{"formula": "Ti2CN", "sg": "I41/amd", "case": "bismuth diffusion by exchange with a vacancy, ordered alloy, substitutional on the Ti site, paired with a Ti vacancy", "xc": "r²SCAN", "remark": "not checked against measurements; activation energies built on it missed their lab check", "migration barrier (in all three dimensions) [eV]": 4.26}
{"formula": "SiC", "sg": "F-43m", "case": "Al on Si's site at the perfect screw dislocation, Burgers vector 1/2⟨110⟩, line along ⟨110⟩, core structure: glide set, reconstructed with a double period, one defect per 12.3 Å of line", "xc": "r²SCAN", "remark": "this method missed its lab check in Si", "binding energy to the dislocation (positive if they attract, charge -1) [eV]": 0.55}
{"formula": "Ru(OH)* dissociation to Ru* + OH* over Al/Ru-terminated RuAl(110)", "xc": "rev-vdW-DF2", "remark": "this method missed its lab check", "activation barrier from the adsorbed reactant [eV]": 0.55}
{"formula": "amorphous In-Zn-O with In:Zn = 1:5", "case": "Zn atom (bonded to 4 O at 1.94 to 2.03 Å) (the 2nd highest in coupling of 3 such), pristine structure from quench run 6", "xc": "LAK on r2SCAN geometries", "remark": "such values missed their lab check; a learned potential made the glass", "quadrupole coupling C_Q of ⁶⁷Zn [MHz]": 14.1}
{"formula": "gaseous RhCp(CO)(thf)", "case": "name: carbonyl(cyclopentadienyl)(tetrahydrofuran)rhodium", "xc": "PBE0-D3(BJ)//ωB97X-D3(BJ)", "remark": "not checked against measurements", "vertical ionization energy [eV]": 6.24, "adiabatic ionization energy [eV]": 5.92, "adiabatic electron affinity (the anion is in loosely held pieces) [eV]": 0.91}
{"formula": "monoclinic ZrO2", "sg": "P21/c", "case": "vacancy–niobium complex (V(O)–Nb(Zr)), charge 0, spin 1/2, on the O site with 4 Zr at a mean 2.21 Å, about C1 symmetry, nucleus: Zr with 7 O at 2.05 to 2.27 Å, 3.57 Å from the atom with the most spin", "xc": "DD-PBE0 on HSE06 geometries", "remark": "hardly checked against measurements for such a metal; the isotropic part lacks core polarization", "axial ⁹¹Zr hyperfine coupling b (A∥ = a + 2b) [MHz]": -0.40}
{"formula": "Rh(acac)3* → Rh(acac)2* + acac* on CO-modified Rh(111) (CO coverage 3.8 nm⁻²)", "case": "1.57 nm² cell, acac: acetylacetonate", "xc": "optB88-vdW//rev-vdW-DF2", "remark": "the same calculation in rev-vdW-DF2 missed its lab check on clean surfaces' barriers; any barrier to entering the layer is left out; DFT didn't follow the whole path", "energy of the transition state relative to the gas-phase reactant [eV]": -1.96}
{"formula": "amorphous In-Ga-O with In:Ga = 1:1", "case": "O atom (bonded to 4 In; 3.01 Å from the defect) at an O vacancy holding two H (charge +2; as one H on metal and a hydroxyl; the missing O was bonded to 2 In and 1 Ga; nearest metals Ga at 1.8 Å, In at 2.3 Å, In at 2.9 Å, In at 3.7 Å and Ga at 3.7 Å)", "xc": "HSE06 on r2SCAN geometries", "remark": "such values missed their lab check; a learned potential made the glass", "quadrupole coupling C_Q of ¹⁷O [MHz]": -2.18}
{"formula": "α-SnO", "sg": "P4/nmm", "case": "nitrogen–indium complex (N(O)–In(Sn)), charge -1, Cs symmetry, local vibrational mode: the highest of 2", "xc": "r²SCAN", "remark": "its lab check passed, but had no case like this", "isotope shift of the harmonic wavenumber (¹⁵N in place of ¹⁴N at the defect's N) [cm-1]": -14.7}
{"formula": "first transition state in the aqueous cleavage of the Si-O bond of Si(OH)3-OGa(OH)2(H2O) (a cluster model of a silicate of Ga) by water (helped by H3PO4)", "case": "3 further explicit waters, etchant at 1 mol/L, associative path; at this point: Si-O forms and 2 H transfers", "xc": "ωB97M-V/SMD//B3LYP-D4", "Si-O Wiberg bond order (bond to the leaving group)": 0.59, "intrinsic atomic orbital charge on the central Si [e]": 1.89, "intrinsic atomic orbital charge on the leaving O [e]": -0.84, "Si-O Wiberg bond order (forming bond)": 0.45}
{"formula": "wurtzite GaN", "case": "lithium–germanium complex (Li(Ga)–Ge(Ga)), total magnetization (μB): 1 for q = 0, 0 for q = -1", "xc": "DD-r2SCAN", "remark": "such values missed their lab check", "emission width at 0 K (electron capture at charge 0) [eV]": 0.48}
{"formula": "O vacancy defect near the interface of an amorphous SiO2 film with a β-Ga2O3(010) substrate", "case": "0.4 Å into the amorphous SiO2 from interface 1, at a site bonded to 2 Ga + 1 Si, Fermi level at the VBM of β-Ga2O3, against O2 molecules", "xc": "r²SCAN", "remark": "one site in one model; not converged with the cell's size; not checked against measurements", "formation energy (charge +2) [eV]": 0.25, "formation energy (charge +1) [eV]": 3.00}
{"formula": "beta-Ga2O3", "case": "beryllium-on-gallium substitution, charge 0, spin 1/2, on the Ga site with 4 O at a mean 1.84 Å, about Cs symmetry, nucleus: Ga with 4 O at 1.83 to 1.87 Å, 3.36 Å from the atom with the most spin, mean of 2 alike", "xc": "PBEsol on HSE06 geometries", "quadrupole coupling eQVzz/h of ⁶⁹Ga [MHz]": 21.3, "net spin on the atom (in its Voronoi cell) [electrons]": 0.000}
{"formula": "antiparallel bilayer of Bi2SeTe2 in AbCaB BaCbA stacking", "case": "stacking notation starts at the bottom, capitals mark anions", "xc": "optB86b-vdW", "remark": "not checked against measurements; sensitive to the choice of valence shells", "energy relative to AbCaB CbAcB stacking [meV per unit cell]": 135.39, "interlayer spacing between the facing atomic planes [Å]": 3.902}
{"formula": "initially bare amorphous InGaZnO4, with O replaced by 2 F at 7.7 per nm²", "case": "recoil ejection of In from the surface, In kicked along the outward surface normal, bonded by 2 In-O and 4 In-F bonds, 1.78 Å beneath the topmost atom, 1.16 nm² supercell, T = 0 K", "xc": "PBEsol on r2SCAN geometries", "remark": "not checked against measurements; a learned potential made the glass", "frozen-atom removal energy (to take neutral In far away with every atom frozen) [eV]": 13.61}
{"formula": "amorphous SiO2 covered with Si-CH3 at 4.1 per 100 Å²", "case": "one impact of a neutral 25 eV Kr atom, perpendicular incidence, aimed 0.1 Å off the highest Si atom, path 1.28 Å from H (1.7 Å above the top) and 1.40 Å from C (0.8 Å above the top), substrate at 0 K", "xc": "r2SCAN molecular dynamics", "remark": "the total energy wasn't well conserved; one trajectory, not a mean; a learned potential made the glass", "greatest recoil energy of any of the slab's O atoms [eV]": 3.83, "greatest recoil energy of any of the slab's Si atoms [eV]": 3.70, "greatest recoil energy of any of the slab's C atoms [eV]": 2.73, "greatest recoil energy of any of the slab's H atoms [eV]": 0.81}